r²SCAN gives the (Mg_B–Mg_B) defect complex in hexagonal BN (using measured cell parameters, net charge -2) (remark: such values missed their lab check, which had only other elements) an initial-state shift in B 1s core-electron binding energy (ΔCEBE) from its perfect-crystal value, for a single atom 2.0 Å from the defect center of -1.78 eV, an initial-state shift in B 1s core-electron binding energy (ΔCEBE) from its perfect-crystal value, for a single atom 2.5 Å from the defect center of -1.46 eV, an initial-state B 1s core-level binding-energy shift relative to the perfect crystal (single atom 2.8 Å from the defect center, lower value of the 2 inequivalent sites at that distance) of -2.88 eV, an initial-state B 1s core-level binding energy shift relative to the pristine crystal for an atom 2.8 Å from the defect center (higher value of 2 inequivalent site types at that distance) of -2.07 eV, an initial-state shift in B 1s core-electron binding energy (ΔCEBE) from its perfect-crystal value, for a single atom 3.3 Å from the defect center of -1.80 eV and an initial-state shift in B 1s core-electron binding energy (ΔCEBE) from its perfect-crystal value, for a single atom 3.4 Å from the defect center of -1.88 eV.